DFT results

Crystal & Symmetry & System & Functional & Remark & Calculated electronic band gap [eV] & measured \\
\hline
rhombohedral Ca$_3$SiO$_5$ & R3m & under uniaxial strain of +1% in the [0001] direction, other dimensions fixed & HSE06 & - & 4.8 & - \\
tetragonal BaCuAlSi$_2$ & I$\bar{4}$m2 & - & vdW-DF3-opt1 & - & 0.0 & - \\
Bi3S3O2 & I4/mmm & -1.5% uniaxial strain along [100] & HISS & - & 0.9 & - \\
hexagonal Mg$_7$Sb & P$\bar{6}$m2 & - & HSE06 & - & 0.0 & - \\
GeSi5 & I-4m2 & - & rev-vdW-DF2 & - & 0.6 & - \\
MgCd4Te5 & I-4m2 & -1% biaxial strain in the (001) plane & HSE06 & - & 1.8 & - \\
L12 Fe$_3$Ge & - & under uniaxial strain of -3% in the [111] direction & LDA & - & 0.0 & - \\
w-BN & P63mc & -1.2% uniaxial strain along [11-20] & HSE06 & - & 6.4 & unstrained BN (hexagonal, P63/mmc): band gap 6.4 eV (approximate) \\
trigonal HfZrS$_4$ & P$\bar{3}$m1 & superlattice with 1/1 periodicity & GW (G₀W₀@HSE06) & - & 2.0 & - \\
RhCu & Pm-3m & - & LDA+SOC & - & 0.0 & - \\
Cs3TaS2Se2 & Fmm2 & +2% biaxial strain in the (001) plane & GLLB-SC & - & 4.4 & - \\
Cu2InFeSe4 & I-42m & - & HSE06 & doubtful & 0.6 & - \\